Computed values

Crystal  Symmetry  Theory  E_form [eV/atom]
Y6P5  C2/m, No. 12  r²SCAN  -1.71
Tl6MoBr12  P-1, No. 2  r²SCAN+rVV10  -0.75
Ag7Sn  Fm-3m  r²SCAN  0.01
Zr3CuAl3Si2  P-62m, No. 189  r²SCAN  -0.67
V12RuGe3  Pmmm, No. 47  r²SCAN  -0.36
Ir5InAl4  P4/mmm, No. 123  r²SCAN  -0.87
La2Zn3  Fdd2, No. 43  r²SCAN  -0.30
RhCuZnGa  Pmmm, No. 47  r²SCAN  -0.37
Sc2ZrPt2  P4/mbm, No. 127  r²SCAN  -1.01
ScZr2TiBi2  I4mm, No. 107  r²SCAN  -0.41
Cu3ZnV4O14  P1  r²SCAN  -1.98
Ag5CuCl8  I-4  r²SCAN+rVV10  -0.66